[DFT (LDA)] B2 NiAl (1 1 0) surface (space group Pm-3m), 4.0 Å film: surface energy γ = 2.04 J/m2
[SevenNet-l3i5 (machine-learned potential)] stishovite (SiO2), (1 0 0) facet, 6.3 Å film: surface energy γ = 1.05 J/m2 [observed: SiO2 (phase not stated): mean surface energy 0.307 J/m² (silica)]
[DFT (LDA)] InGaN2 (space group R-3m), (10-10) surface, 4.6 Å film (remark: doubtful: it includes the strain energy of another functional's geometry): surface energy γ = 1.67 J/m2
[r2SCAN+rVV10] Al2PSb (11-20) surface (space group R3m), 10.3 Å film (remark: doubtful: it includes the strain energy of another functional's geometry): surface energy γ = 0.77 J/m2
[PET-OMat-S+D3(BJ) (machine-learned potential)] Sr2H3I (11-20) surface (space group P-3m1), 8.5 Å film: surface energy γ = 0.58 J/m2
[SevenNet-l3i5 (machine-learned potential)] MoSi2C3 (0 1 0) surface (space group Imm2), 14.4 Å film: surface energy γ = 1.72 J/m2
[SevenNet-0 (machine-learned potential)] ilmenite ZnSnO3 (0001) surface, 19.1 Å film: surface energy γ = 0.32 J/m2
[SevenNet-l3i5 (machine-learned potential)] Ga2AlAs3 (space group P3m1), (11-20) surface, 6.1 Å film: surface energy γ = 0.62 J/m2
[DFT-PBE] La2CoRuO6 (0 1 0) surface (space group P2_1/c), 8.6 Å film: surface energy γ = 1.06 J/m2
[DFT-PBEsol] LaFe2AsN (space group Cmcm), (100) surface, 3.8 Å film (remark: doubtful): surface energy γ = 1.59 J/m2
[DFT-PBE] Fe2CoNi (0 0 1) surface (space group Cmcm), 8.2 Å film: surface energy γ = 2.02 J/m2
[PET-OMAD-S (machine-learned potential)] Hf2N2S (11-20) surface (space group P6_3/mmc), 5.4 Å film: surface energy γ = 1.61 J/m2